Calculated properties

When the recoil ejection of F from the surface of initially bare diamond(100), with symmetric dimers (2×1), then modified (added F: 7.9 per nm²) (outermost F atom with 1 F-C bond to the surface, recoil along the outward surface normal, 1.01 nm² cell, 0 K) is calculated with RPBE on r²SCAN geometries (remark: the same calculation in r2SCAN missed its lab check on differences between elements' cohesive energies), the energy to remove a neutral F atom to infinity without relaxation is 4.88 eV.